DFT results

ScPd₄ [#74] by r2SCAN => first-neighbor distance r(Pd–Pd) 2.60 Å, first-neighbor distance r(Sc–Pd) 2.75 Å
Zr2IrGa3 [Cm] by r2SCAN => first-neighbor distance r(Ir–Ga) 2.47 Å, first-neighbor distance r(Ga–Ga) 2.53 Å, first-neighbor distance r(Zr–Ir) 2.83 Å, first-neighbor distance r(Zr–Ga) 2.87 Å